{"formula": "Sn3SbTe6", "sg": "P2_1/m", "xc": "r2SCAN+rVV10", "mass per unit volume [g/cm3]": 6.26, "formation energy with respect to competing phases [meV per atom]": 60, "cohesive energy Ec [eV atom⁻¹]": 2.97, "density of states at the Fermi level [per eV per atom]": 0.32}
{"formula": "magnesium zirconium carbide (MgZr36C24)", "sg": "R-3", "case": "no spin", "xc": "r2SCAN", "mass per unit volume [g/cm3]": 6.17, "cohesive energy Ec [eV atom⁻¹]": 7.15, "density of states at the Fermi level [per eV per atom]": 0.475}
{"formula": "SnZnCuAgTe4", "sg": "I-4", "case": "no spin", "xc": "r2SCAN", "mass per unit volume [g/cm3]": 5.92, "cohesive energy Ec [eV atom⁻¹]": 2.84}
{"formula": "MoCu8Ag16P7Se32", "sg": "P1", "xc": "r2SCAN", "mass per unit volume [g/cm3]": 5.73, "formation energy with respect to competing phases [meV per atom]": 31, "cohesive energy Ec [eV atom⁻¹]": 3.10}
{"formula": "Sr-Rh-Ga compound SrRh2Ga2", "sg": "Fddd", "xc": "r2SCAN", "mass per unit volume [g/cm3]": 7.06, "formation energy with respect to competing phases [meV per atom]": -54, "cohesive energy Ec [eV atom⁻¹]": 4.44, "density of states at the Fermi level [per eV per atom]": 0.02}
{"formula": "strontium copper oxide (Sr2CuO3)", "sg": "Immm", "xc": "r2SCAN+U+rVV10", "mass per unit volume [g/cm3]": 5.54, "formation energy with respect to competing phases [meV per atom]": -37}
{"formula": "Cu3SbTe3", "sg": "R-3", "xc": "r2SCAN+rVV10", "mass per unit volume [g/cm3]": 6.82, "formation energy with respect to competing phases [meV per atom]": 82, "cohesive energy Ec [eV atom⁻¹]": 3.25}
{"formula": "thallium copper bromide (Tl3Cu2Br6)", "sg": "I4/mmm", "xc": "r2SCAN", "mass per unit volume [g/cm3]": 6.10, "formation energy with respect to competing phases [meV per atom]": 22, "cohesive energy Ec [eV atom⁻¹]": 2.71, "density of states at the Fermi level [per eV per atom]": 0.16}
{"formula": "Zr27SbTe26", "sg": "P-6m2", "case": "no spin", "xc": "r2SCAN", "mass per unit volume [g/cm3]": 7.48, "cohesive energy Ec [eV atom⁻¹]": 5.02, "density of states at the Fermi level [per eV per atom]": 0.132}
{"formula": "Zr5Sn4", "sg": "P63/mcm", "xc": "r2SCAN", "mass per unit volume [g/cm3]": 7.69, "formation energy with respect to competing phases [meV per atom]": -38, "cohesive energy Ec [eV atom⁻¹]": 5.26, "density of states at the Fermi level [per eV per atom]": 0.48}
{"formula": "Ba6Mg23", "sg": "Fm-3m", "xc": "r2SCAN", "mass per unit volume [g/cm3]": 2.61, "formation energy with respect to competing phases [meV per atom]": -3, "cohesive energy Ec [eV atom⁻¹]": 1.86, "density of states at the Fermi level [per eV per atom]": 0.63}
{"formula": "hollandite V4RbO8", "xc": "r2SCAN", "mass per unit volume [g/cm3]": 4.72, "formation energy with respect to competing phases [meV per atom]": 20, "cohesive energy Ec [eV atom⁻¹]": 5.85, "density of states at the Fermi level [per eV per atom]": 0.46}